C₁₀H₆S₂ (P-1), 2 GPa by r²SCAN+D3(BJ) => a-axis length 5.559 angstrom, unit-cell parameter b 7.128 angstrom, c 9.276 angstrom, mass per unit volume 1.766 g cm⁻³, average nearest-neighbor distance 1.219 angstrom, shortest center-to-vertex distance in the H coordination polyhedron 1.075 angstrom
BiSbTe3 (Cc) by PBEsol => a-axis length 11.20 angstrom, unit-cell parameter b 7.813 angstrom, c 7.755 angstrom, mass per unit volume 7.370 g cm⁻³, average nearest-neighbor distance 2.938 angstrom, interaxial angle β in the conventional cell 108.6 degrees